Calculated properties

Q: What does a mean-field microkinetic model on rev-vdW-DF2 (worse than guessing on published processes) give for thermal ALD of HfSi on Si-terminated HfSi(210) (axes b < c < a) from HfI4, then Si2H6 (doses: 10 Pa for 2 s then 100 Pa for 10 s, with 5 s purges) (remark: this model missed its lab check; some by-products' volatility is assumed; no growth of HfSi; that may be false, as this functional puts deposition too far uphill)?
A: The net growth per cycle (GPC) of Hf at 400 °C is 0.00 atoms/nm² and the net growth per cycle (GPC) of Si at 400 °C is 0.00 atoms/nm².

Task: estimate the result of a mean-field microkinetic model on optB88-vdW//rev-vdW-DF2 (worse than guessing on published processes) for thermal ALD of HfN on Hf/N-terminated HfN(100) from Hf(N(CH3)2)4, then (CH3)3CNH2 (doses: 10 Pa for 2 s then 100 Pa for 10 s, with 5 s purges) (remark: this model missed its lab check; the model lacks some of a nitride's states, so a lack of growth may be false; growth from the precursor alone may be false; the model has no sink for the precursor's carbon, so any that stays limits growth; no growth of HfN, with solid C favoured; that may be false, as this functional puts deposition too far uphill).
Answer: net growth per cycle (GPC) of Hf at 400 °C 0.00 atoms/nm² and net growth per cycle (GPC) of N at 400 °C 0.00 atoms/nm²